{"compound": "HgPbSe (mercury lead selenide)", "space_group": "No. 129", "method": "DFT-HSE06", "theoretical band gap [eV]": 0.0}
{"compound": "LiCuBi2Se4 (lithium copper bismuth selenide)", "space_group": "No. 10", "method": "DFT-PBEsol", "formation energy [eV per atom]": -0.5}
{"compound": "Nb2Ru3 intermetallic", "space_group": "No. 139", "method": "DFT-PBEsol", "density of states within about 0.2 eV of the Fermi level [states/eV per atom]": 0.730}
{"compound": "MnAl2Sn", "space_group": "P63/mmc", "method": "DFT-PBEsol", "density [g/cm³]": 5.862, "mean distance to the nearest neighbour [Å]": 2.511, "lattice constant a [Å]": 4.339, "lattice constant c [Å]": 7.907, "mean distance from the Sn site to its 3 nearest neighbours [Å]": 2.505}